Computed values

Within revTPSS, TiPd3 in Pmmn is found to have an electronic density of states near the Fermi level (within about 0.2 eV) of 0.489 states/eV per atom.
Within HSE06, Ga4Al3P2As5 in Imm2 (external pressure of 4 GPa) is found to have a cell parameter a of 3.910 Å, a cell length b of 3.910 Å, a unit-cell parameter c of 38.68 Å, a density of 4.474 g/cm^3, a mean NN distance of 2.385 Å and a shortest P–X distance (X in the first shell) of 2.352 Å.
Within r²SCAN, Ca2CuF8 in C2/m ((010) plane strained biaxially by +3%) is found to have a lattice strain perpendicular to the (010) planes of -1.353 %.
Within MACE-MPA-0 (machine-learned potential), Zr2NiAu3 in P4mm is found to have a lowest zone-centre optic mode frequency (negative when imaginary) of 63.91 1/cm.